At the LAK on r2SCAN geometries level, a Ga atom (with a share of the trapped electrons; neighbours O at 1.90, 1.93, 2.16 and 2.19 Å; nearest metal Zn at 2.78 Å; 1.78 Å from the defect) at an O vacancy with one H 2.4 Å away (charge -1; as H on metal; the missing O was bonded to 1 Ga and 3 Zn; the metals nearest to the vacant site are Zn at 1.6 Å, Ga at 1.8 Å, Zn at 2.0 Å, Zn at 2.5 Å and Zn at 3.5 Å) in amorphous Ga-Zn oxide (Ga:Zn = 1:2) (remark: such values missed their lab check; a learned potential made the glass; metals trap two of the electrons, and in HSE06 such forms are almost never as stable as charge +1) shows a quadrupole coupling C_Q of ⁷¹Ga of 17.5 MHz and a field-gradient asymmetry η of 0.76. At the r2SCAN ΔSCF on r2SCAN+rVV10 geometries level, a C atom (bonded to H and 2 C, and to Rh of the surface; one of 4 alike) of intact adsorbed RuCp2 on clean Rh(111) surface (areal coverage of 1.01 per square nanometer) (remark: its lab check passed, but had no case like this; partly dissociated, with a bond stretched by over 18%; at best metastable, as a reacted form is lower) shows a core-level C 1s binding energy (from the Fermi level, calibrated to one measured line) of 283.68 eV. At the TASK level, substitutional N on an O site with added F near the amorphous SiO2/amorphous InGaZnO4 interface (depth in a-InGaZnO4 = 6.5 Å, relative to interface 1) (remark: one site in one model; one charge is only metastable; includes a wider rearrangement of the stack; an unsure charge correction; the same calculation in HSE06 missed its lab check) shows a transition level above valence band of amorphous InGaZnO4 (+5/+4) of -2.93 eV. At the B3LYP-D4/C-PCM level, the second transition state in the aqueous cleavage of the Ge-Ge bond of GeH(GeH3)2-GeH3 (a cluster model of germanium) by water (helped by NH3) (3 further explicit waters, etchant at 1 mol/L, direct path with no adduct; at this point: H transfer) shows a Ge-Ge distance (bond to the leaving group) of 4.152 Å and a magnitude of the imaginary frequency of 1365 cm-1. At the DFT (r2SCAN) level, Mn_{Ga}–Be_{i} in gallium nitride GaN (charge +1, Cs symmetry, local vibrational mode: the 7th highest of 7, in a phonon gap) (remark: its lab check passed, but had no case like this) shows an isotope shift of the harmonic wavenumber (¹⁵N in place of ¹⁴N at an N 1.73 Å from the defect's Be) of -6.5 cm-1. At the RPBE//rev-vdW-DF2 level, SiHCl3* → SiHCl2* + Cl* over RuSi(110) in the CsCl structure type, Ru/Si-terminated, carrying 6.2 CO/nm² (simulation cell of 0.97 nm² in the surface plane) (remark: DFT didn't follow the whole path; the clean surface's value is doubtful) shows an energy of the transition state less that on the clean surface, both relative to the gas of 1.09 eV. At the DFT (r2SCAN) level, an O atom (bonded to 1 In and 2 Ga; 1.86 Å from the defect) at interstitial H (charge +1; as a hydroxyl; nearest metals Ga at 2.4 Å, Ga at 2.6 Å, Ga at 2.7 Å, In at 2.8 Å and In at 2.9 Å) in a-InGaO (In:Ga = 1:5) (remark: not checked against measurements; a learned potential made the glass; without the cell's charged background, about 0.2 eV higher per unit of positive charge; with the core hole its sign may differ) shows an initial-state O 1s binding-energy shift (relative to its element's mean in the defect-free film) of 0.34 eV and an initial-state O 1s binding-energy shift (relative to the same atom without the defect) of 0.03 eV. At the LAK on r2SCAN geometries level, an O atom (bonded to 4 In at 2.10 to 2.32 Å) in a-In–Ga–Zn–O with cation ratio In:Ga:Zn = 10:1:1 (defect-free, melt-quenched sample 6) (remark: such values missed their lab check; a learned potential made the glass) shows a quadrupole coupling C_Q of ¹⁷O of -2.11 MHz. According to HSE06-D3(BJ)//r2SCAN+rVV10, the reaction Ga(C2H5)2* → GaC2H5* + H* + C2H4(g) (β-hydride elimination; the group's β H atom goes to a surface In atom that is bonded to its site) at two bonded surface atoms (In-H and P-Ga(C2H5)2) on otherwise clean InP(110) (1.47 nm² cell) (remark: not checked against measurements) has an activation barrier (from the start of the path) of 1.86 eV, a reverse barrier (from the adsorbed products) of 0.15 eV and an overall barrier (largest rise from any state to a later one, desorption included) of 2.07 eV. At the optB88-vdW//rev-vdW-DF2 level, the reaction HCl* → Cl* + H* on Si-terminated Mo3Si(110) precovered with 11.8 N per nm² (1.35 nm² cell) (remark: the same calculation in rev-vdW-DF2 missed its lab check on clean surfaces' barriers; the surface itself rearranges; the layer rearranges into a lower form than its reference; an adsorbed state may be short-lived; the layer has a lower arrangement that the search missed; counts from the reactant's rearranged layer; the top may be too high, as its layer is in a higher form than the reactant's; may include a further rebuilding of the surface; the barrier may be far too high, as the top wasn't joined to the reactant; no saddle, as the path falls straight to the products) shows an energy of the proposed path's top above the adsorbed reactant of 0.53 eV. According to DFT (r2SCAN), CdTe (space group F-43m) doped with 2.3×10²⁰ cm⁻³ Br occupying 1.56% of the Te sublattice (ordered neutral dopants, lattice constants fixed at pristine r2SCAN+rVV10 values) (remark: the same calculation in HSE06 missed its lab check) has a change from spin-orbit coupling in the optical effective mass (undoped host with as many electrons in rigid bands) of 1 %. At the RPBE level, Ru substituting for Si at the (211) twin boundary in C11b WSi2 (one solute atom per 0.85 nm²) (remark: not checked against measurements) shows a Rice-Wang change in the work of separation per solute atom (negative if embrittling) (solute at its most stable site on either fracture surface) of -0.01 eV. At the ωB97X-D3(BJ) level, the pre-reaction complex of the gas-phase protolysis Al(C2H5)(NH2)2 + NH3 → Al(NH2)3 + C2H6 (2S+1 = 1) shows a Al-C distance (bond that the reaction breaks) of 1.97 Å, a Al-C Mayer bond order (bond that the reaction breaks) of 1.00, a H-N distance (bond that the reaction breaks) of 1.01 Å, a H-N Mayer bond order (bond that the reaction breaks) of 0.96, a Al-N distance (bond that the reaction forms) of 2.08 Å and a Al-N Mayer bond order (bond that the reaction forms) of 0.49. According to RPBE//r2SCAN+rVV10, the reaction O-AlMeCl* + H → O-AlMe* + HCl (ligand's removal by a hydrogen atom; following O-H* + AlMe2Cl → O-AlMeCl* + CH4; the grafted Al is bonded to one O and one OH of the surface) on α-cristobalite SiO2(101) with a single-silanol density of 4.9 nm⁻² (periodic cell with a 1.63 nm² cross section) (remark: not checked against measurements; no other adsorption site was searched) has an adsorption energy before reaction (negative if bound) of 0.08 eV. At the HSE06 ΔSCF on r2SCAN+rVV10 geometries level, a surface Hf atom (bonded to 6 O, and to N of the adsorbate; 1.1 Å below the adsorbate-free surface's top heavy atom; one of 2 alike) beside the adsorbed product of the step O-H* + Ta(NMe2)5 → O-Ta(NMe2)4* + HNMe2 on OH-terminated m-HfO2(001) (7.6 bridging OH nm⁻²) (areal coverage of 0.95 per square nanometer) (remark: its lab check passed, but had no case like this; its calibration, in a metal, may not carry over; the product may have lower forms; less sure for a transition metal in a compound) shows a core-level Hf 4f7/2 binding energy (from the vacuum level of the adsorbate-free surface, calibrated to one measured line) of 21.18 eV. At the rev-vdW-DF2 level, an ordered monolayer of the phosphonic acid C11H23O3P (R-PO(OH)2 → RPO3H* + H*, R = undec-10-enyl, H* on a surface anion) on pristine (10-10) face of AlN (2.59 molecules/nm², 2 per cell) (remark: protons moved, so the layer isn't quite the equation's product) shows a number of gauche bonds in the tails of 0 per cell, a mean number of bonds to the surface of 2 per molecule and a mean bond length from the molecule's O to the surface's Al of 1.76 Å. According to r2SCAN on r2SCAN+rVV10 geometries, a surface Ge atom (bonded to 3 Ge, and to N of the adsorbate; 1.8 Å below the adsorbate-free surface's top heavy atom) beside reacted Hf(NMe2)4 (turned into C8H24ClHfN4 (with Cl from the slab, on Ge)) on Ge(100)-(2×1), with one Cl on each dimer atom (coverage 0.78 per nm²) (remark: other products may be lower) has a Bader charge of Ge (ground state) of 0.59 e. According to ωB97X-D3(BJ), the protonolysis reaction Si(CH3)4(g) + PH3(g) → CH3Si(CH3)2PH2(g) + CH4(g) has a reaction entropy at 298 K and 1 bar of 12.3 J/(mol K) and a zero-point contribution to the reaction enthalpy of 5.4 kJ/mol. At the B2GP-PLYP-D3(BJ)//ωB97X-D3(BJ) level, the gas-phase dissociative electron attachment e⁻ + MgCpPh → MgPh⁻ + Cp (remark: not checked against measurements) shows a thermochemical threshold energy at 0 K of 2.55 eV. At the DFT (r2SCAN) level, C trapped at a vacancy of Al in Ru2Al3 in I4/mmm (the lowest of the inequivalent Al sites, C next to 4 Ru and 1 Al, including the vacancy's formation, C taken from CH4 with release of H2, removed Al referred to the pure element) (remark: not checked against measurements) shows a solution energy (without zero-point energy) of 4.10 eV and a solution energy (with zero-point energy) of 3.53 eV. According to DFT (r2SCAN), P_{C}–P_{Si} in 4H-SiC in P6_3mc (4H polytype, charge 0, Cs symmetry, local vibrational mode: the 2nd highest of 3, mostly of atoms other than the defect's P, in a phonon gap) (remark: its lab check passed, but had no case like this) has an isotope shift of the harmonic wavenumber (¹³C in place of ¹²C at a C 1.82 Å from the defect's P) of -7.1 cm-1. According to hybrid DFT (HSE06), an O-vacancy–2H complex near the interface of an orthorhombic Hf0.5Zr0.5O2(100) layer on amorphous Al2O3 (depth in a-Al2O3 = 0.0 Å, relative to interface 1) (remark: one site in one model) has a net spin moment (charge state -2) of 0.00 μB. According to DFT (r2SCAN), Pd_{i} in A-La2O3 (ground-state configuration along the migration path) (remark: a rival form or path lies close; not checked against measurements) has a lowest principal value of the elastic dipole (positive if it expands the crystal) (charge 0) of 12.9 eV, a middle principal value of the elastic dipole (positive if it expands the crystal) (charge 0) of 13.8 eV and a highest principal value of the elastic dipole (positive if it expands the crystal) (charge 0) of 25.5 eV. At the harmonic transition-state theory on r2SCAN+rVV10//rev-vdW-DF2 level, the reaction Si2Cl6* → SiCl2SiCl3* + Cl* on Ni-terminated δ-Ni2Si(100) (b < a < c) with 22.9 Ni per nm² preadsorbed (simulation cell of 1.05 nm² in the surface plane) (remark: the same calculation in rev-vdW-DF2 missed its lab check on clean surfaces' barriers; may include the slab's own magnetism; the saddle is mainly another motion than the bond's breaking; may be too fast, as any rise to the separated fragments isn't counted) shows a log10 of the forward rate constant in s⁻¹ (200 °C) of 11.6, a log10 of the forward rate constant in s⁻¹ (300 °C) of 11.7, a log10 of the forward rate constant in s⁻¹ (400 °C) of 11.8 and a log10 of the reaction probability per collision from the gas (300 °C) of 0.0. At the r2SCAN+rVV10//rev-vdW-DF2 level, the reaction MoHCp(CO)3* + O* → MoH(cyclo[CCHCHCHCH])(CO)3* + OH* on Mo(110) precovered with 11.4 O per nm² (simulation cell of 1.75 nm² in the surface plane) (remark: the same calculation in rev-vdW-DF2 missed its lab check on clean surfaces' barriers; the layer has a lower arrangement that the search missed; the barrier may be far too high, as the path may not begin at the reactant's lowest pose; the layer rearranges into a higher form than its reference, and a lower one may exist; the clean surface's cell may differ in width) shows an energy of the transition state less that on the clean surface, both relative to the gas of 2.78 eV. At the HSE06+D3(BJ) level, V_O + N near the interface of amorphous Al2O3 on single-layer MoS2 (depth in a-Al2O3 = 1.5 Å, relative to interface 1) (remark: one site in one model; the glass itself may hold the carrier; includes a wider rearrangement of the stack; the defect moves or rebonds away from this site; its depth differs with its charge; this method missed its lab check) shows a transition level above valence band of monolayer MoS2 (+2/+1) of 0.31 eV. At the hybrid DFT (HSE06) level, interstitial H near SiO2-covered polar faces of Al0.25Ga0.75N (1.5 Å into the a-SiO2 layer from interface 1 with the (0001) metal face of Al0.25Ga0.75N, bonds to 1 N when charged +1, to 1 Al when charged -1) (remark: one site in one model; shallow levels aren't counted; its depth differs with its charge) shows a stable charge with the Fermi level at the VBM of Al0.25Ga0.75N of 1 e and a stable charge with the Fermi level at the CBM of Al0.25Ga0.75N of -1 e. According to RPBE//rev-vdW-DF2, atomic H adsorbed on Si-terminated CoSi2(111) precovered with 9.0 Cl per nm² (1.12 nm² cell) (remark: the same calculation in rev-vdW-DF2 missed its lab check on clean surfaces; the surface itself rearranges; may include a further rebuilding of the surface) has a formation energy (against H2(g)) of -0.04 eV and a change in adsorption energy from the clean surface (positive if weaker) of 0.23 eV. At the HSE06 ΔSCF on r2SCAN+rVV10 geometries level, an F atom (in F5Mo; bonded to Mo; one of 3 alike) of reacted MoF6 (split into F5MoO (with O from the slab, on In) and F (on In)) on fluorinated (111) surface of cubic bixbyite In2O3 with 3.4 bridging F atoms per nm² (areal coverage of 0.56 per square nanometer) (remark: its lab check passed, but had no case like this; other products may be lower; less sure, as electrons probably drifted into a level that the hole pulls down) shows a core-level F 1s binding energy (from the vacuum level of the adsorbate-free surface, calibrated to one measured line) of 691.29 eV. At the r2SCAN+rVV10 level, tetragonal (P42/nmc) ZrO2 with Nd on 6.25% of the cation sites and compensating vacancies on 1.56% of the O sites (clamped to the polar phase's (111) plane at -2% biaxial strain, in its own lowest orientation, one quasi-random Zr30Nd2O63 cell) (remark: the tetragonal cell is distorted, and is tetragonal only on average) shows a density of 6.203 g/cm³ and an effective polar phonon frequency of 206 cm-1. According to LAK on r2SCAN geometries, an O atom (bonded to 2 In and 2 Ga at 1.87 to 2.36 Å) in a-InGaO (In:Ga = 1:2) (defect-free, melt-quenched sample 7) (remark: such values missed their lab check; a learned potential made the glass) has a quadrupole coupling C_Q of ¹⁷O of 2.29 MHz. At the HISS level, Rh_{Hf} in ordered Hf0.5Zr0.5O2 in Pc (spin state with total moment 0 μB for defect charge -1 and 1 μB for defect charge -2) (remark: such values missed their lab check) shows a vertical emission energy if radiative (electron capture at charge -1) of 0.79 eV and a vertical photoionization energy (electron release from charge -2) of 3.97 eV.